Sr$_{4}$Sb$_{2}$O (I4mm); LC-ωPBE; volume 30.2 Å³ per atom
PdAuIn$_{2}$ (Fm-3m); DFT-LDA; energy of formation -0.31 eV per atom
YIn$_{3}$GaN$_{5}$ (R3m); PET-OMAD-S (machine-learned potential); elastic constant C44 23.42 GPa; Poisson's ratio (Hill average) 0.360; longitudinal speed of sound in a polycrystal 5.415 km/s; transverse speed of sound in a polycrystal 2.530 km/s; elastic Debye temperature 342.7 K
TaGe$_{2}$ (tantalum digermanide) (Fddd); r2SCAN meta-GGA (remark: without LO-TO splitting); top optical phonon 274 cm⁻¹